r2SCAN meta-GGA run on AlAs (space group F4̄3m), in tension along [211], other stresses relaxed finished: distance between the Al-As neighbours that the load stretches most (at 12.5% tensile strain) = 2.644 Å, distance between the Al-As neighbours that the load stretches most (at 15% tensile strain) = 2.701 Å, distance between the Al-As neighbours that the load stretches most (at 17.5% tensile strain) = 2.768 Å, distance between the Al-As neighbours that the load stretches most (at 20% tensile strain) = 2.857 Å, distance between the Al-As neighbours that the load stretches most (at 22.5% tensile strain) = 2.954 Å